{"formula": "CuSc3SiS7", "sg": "P63", "case": "(10-10) face", "xc": "r2SCAN", "E_vac − E_VBM [eV]": 5.7}
{"formula": "Na3VO4", "sg": "Pmn21", "case": "(110) surface", "xc": "r2SCAN", "E_vac − E_VBM [eV]": 5.1}
{"formula": "Ca3(PO4)2", "sg": "R-3", "case": "(0001) face", "xc": "r2SCAN", "E_vac − E_VBM [eV]": 4.9}
{"formula": "Ga2GeS", "sg": "I-42d", "case": "(110) face", "xc": "r2SCAN", "E_vac − E_VBM [eV]": 5.1}
{"formula": "LaAs3O9", "sg": "C2221", "case": "(110) face", "xc": "r2SCAN", "E_vac − E_VBM [eV]": 6.9}
{"formula": "Rh2Th2O7", "sg": "Fd-3m", "case": "(100) face", "xc": "r2SCAN", "E_vac − E_VBM [eV]": 3.2}
{"formula": "La2GdHfO5N", "sg": "Cmc21", "case": "(010) face", "xc": "r2SCAN", "E_vac − E_VBM [eV]": 4.2}
{"formula": "Rb5Ce2GdS8", "sg": "C2/m", "case": "(261) face", "xc": "r2SCAN+rVV10", "E_vac − E_VBM [eV]": 4.2}
{"formula": "Ni3Zr8IrN8Se8", "sg": "R-3m", "case": "(01-12) face", "xc": "r2SCAN", "E_vac − E_VBM [eV]": 5.3}
{"formula": "CrPa2O8", "sg": "P-1", "case": "(110) face, NM calculation", "xc": "r2SCAN", "E_vac − E_VBM [eV]": 7.2}
{"formula": "GaB4As5", "sg": "I-4", "case": "(120) face", "xc": "r2SCAN", "E_vac − E_VBM [eV]": 5.3}
{"formula": "Bi2Sn2O7", "sg": "P41212", "case": "(100) face", "xc": "r2SCAN", "E_vac − E_VBM [eV]": 6.4}
{"formula": "trigonal Te", "sg": "P3121", "case": "(10-10) surface", "xc": "r2SCAN+rVV10", "E_vac − E_VBM [eV]": 4.9, "lab value": "Te (P3121): ionisation energy = 4.9 eV (sum of gap and electron affinity)"}
{"formula": "Ga2BAs3", "sg": "Cmc21", "case": "(110) surface", "xc": "r2SCAN", "E_vac − E_VBM [eV]": 5.4}
{"formula": "Li2TbYTe4", "sg": "P2/m", "case": "(31-1) face", "xc": "r2SCAN+rVV10", "remark": "4f levels left out", "E_vac − E_VBM [eV]": 5.1}
{"formula": "LiTl2In3F12", "sg": "R-3m", "case": "(0001) surface", "xc": "r2SCAN", "E_vac − E_VBM [eV]": 7.2}
{"formula": "CuCo2O3(OH)", "sg": "P21/m", "case": "(001) surface, no spin", "xc": "r2SCAN+U", "E_vac − E_VBM [eV]": 4.6}
{"formula": "Sc2Ga4O9", "sg": "C2/m", "case": "(100) face", "xc": "r2SCAN", "E_vac − E_VBM [eV]": 6.9}
{"formula": "CaMgAl2Si2N6", "sg": "Pc", "case": "(010) face", "xc": "r2SCAN", "E_vac − E_VBM [eV]": 4.7}
{"formula": "defect chalcopyrite CdAl2S4", "sg": "I-4", "case": "(100) surface", "xc": "r2SCAN+rVV10", "E_vac − E_VBM [eV]": 6.7}
{"formula": "AgAlS2", "sg": "R-3m", "case": "(01-12) face", "xc": "r2SCAN+rVV10", "E_vac − E_VBM [eV]": 6.3}
{"formula": "AgZnGaTe3", "sg": "Cm", "case": "(010) face", "xc": "r2SCAN+rVV10", "E_vac − E_VBM [eV]": 5.3}
{"formula": "Zn2TaN3", "sg": "Cmc21", "case": "(100) face", "xc": "r2SCAN", "E_vac − E_VBM [eV]": 5.8}
{"formula": "ScWO4Cl", "sg": "P4/nmm", "case": "(001) face", "xc": "r2SCAN", "E_vac − E_VBM [eV]": 8.6}